Simulation summary

Calculations on Ba2Ag3In4Sn (space group P-4m2) with DFT-r2SCAN yield a plasma frequency of 4.25 eV, a rms Fermi velocity of 6.40 ×10⁵ m/s, a resistivity times mean free path of 18.1 ×10⁻¹⁶ Ω m², a lowest plasma frequency of 2.97 eV, a highest plasma frequency of 4.76 eV and a resistivity times mean free path along best axis of 14.5 ×10⁻¹⁶ Ω m².
Calculations on RbLaVS4 (space group P-1) with r2SCAN+rVV10 shifted to the HSE06 gap yield a refractive index at long wavelengths of 2.32, an electronic permittivity of 5.38, a refractive index at 589 nm of 2.33, a birefringence at long wavelengths of 0.296, a birefringence at 589 nm of 0.775 and an onset of direct absorption at 1 per μm of 1.87 eV.
Calculations on EuYGe2O7 (space group C2) with DFT-r2SCAN yield a field gradient Vzz (Y) of 7.84 ×10²¹ V/m², a field gradient's asymmetry (Y) of 0.78, a field gradient Vzz (Ge) of 6.08 ×10²¹ V/m², a field gradient's asymmetry (Ge) of 0.16, a quadrupole coupling size (Ge) of 28.8 MHz and a highest NQR line (Ge) of 4.79 MHz.
Calculations on NdCuSb2 (space group P4/nmm) with DFT-r2SCAN yield a mean Bader basin volume (Nd) of 20.8 Å³, a mean Bader basin volume (Cu) of 15.1 Å³ and a mean Bader basin volume (Sb) of 30.3 Å³.